Calculations on post-perovskite MgGeO3 in Cmcm (+1% biaxial strain in the (001) plane) with PET-OMAD-S (machine-learned potential) yield an elastic strain energy of 2.286 meV per atom and a mean in-plane stress (negative in compression) of 3.911 GPa.

With PET-MAD-S 1.6 (machine-learned potential), we obtain for Na5H4F in R-3m (+0.5% biaxial strain in the (0001) plane) an elastic strain energy of 0.126 meV per atom and a mean in-plane stress (negative in compression) of 0.303 GPa.